Calculated properties

- SrCuGa3 (I4mm, no. 107): MACE-MPA-0 (machine-learned potential) (remark: without LO-TO splitting) highest zone-center phonon 178 cm⁻¹
- ScAl5N6 (P-4m2, no. 115): r²SCAN (remark: without LO-TO splitting) highest zone-center phonon 856 cm⁻¹
- Bi4As2Se3O (Cm, no. 8): r²SCAN (remark: without LO-TO splitting) highest zone-center phonon 517 cm⁻¹
- Ti2Se (P63/mmc, no. 194): HISS (remark: without LO-TO splitting) highest zone-center phonon 360 cm⁻¹
- PbSi3CGe3 (Pmm2): r²SCAN (remark: without LO-TO splitting) highest zone-center phonon 749 cm⁻¹
- Cu3Sn (P63/mmc), +3% biaxial strain in the (11-20) plane, other dimensions held: PBEsol (remark: without LO-TO splitting) highest zone-center phonon 192 cm⁻¹
- InGa2Al3Sb6 (P3m1), +2% biaxial strain in the (11-20) plane, other dimensions held: PET-MAD-S 1.6+D3(BJ) (machine-learned potential) (remark: without LO-TO splitting) highest zone-center phonon 312 cm⁻¹
- NbSn2 (I4/mcm, no. 140): HSE06 (remark: without LO-TO splitting) highest zone-center phonon 241 cm⁻¹
- Cd2SnSiBi4 (I-4, no. 82): SevenNet-l3i5 (machine-learned potential) (remark: without LO-TO splitting) highest zone-center phonon 252 cm⁻¹
- KLiTe (P-6m2, no. 187): PBEsol (remark: without LO-TO splitting) highest zone-center phonon 355 cm⁻¹
- MgCdGe2As4 (I-4, no. 82), at p = 1 GPa: r²SCAN (remark: without LO-TO splitting) highest zone-center phonon 301 cm⁻¹
- Li3AsSe3S (Cm, no. 8): PET-MAD-S 1.6 (machine-learned potential) (remark: without LO-TO splitting) highest zone-center phonon 400 cm⁻¹